DFT results

compound	space group	theory	result
Fe<sub>2</sub>Ge<sub>3</sub>	No. 167	r2SCAN meta-GGA	mean Bader effective charge Q<sub>B</sub> of Fe 0.06 e; mean Bader effective charge Q<sub>B</sub> of Ge -0.04 e
Bi<sub>3</sub>TiTaO<sub>9</sub>	No. 4	r2SCAN meta-GGA	mean Bader effective charge Q<sub>B</sub> of Bi 2.00 e; mean Bader effective charge Q<sub>B</sub> of Ti 2.33 e; mean Bader effective charge Q<sub>B</sub> of Ta 2.98 e; mean Bader effective charge Q<sub>B</sub> of O -1.26 e
Mg<sub>3</sub>Rh<sub>3</sub>Zn<sub>2</sub>B	No. 189	r2SCAN meta-GGA	mean Bader effective charge Q<sub>B</sub> of Mg 1.60 e; mean Bader effective charge Q<sub>B</sub> of Rh -1.09 e; mean Bader effective charge Q<sub>B</sub> of Zn -0.69 e; mean Bader effective charge Q<sub>B</sub> of B -0.15 e
HfV<sub>4</sub>In	No. 216	r2SCAN meta-GGA	mean Bader effective charge Q<sub>B</sub> of Hf 1.08 e; mean Bader effective charge Q<sub>B</sub> of V -0.13 e; mean Bader effective charge Q<sub>B</sub> of In -0.57 e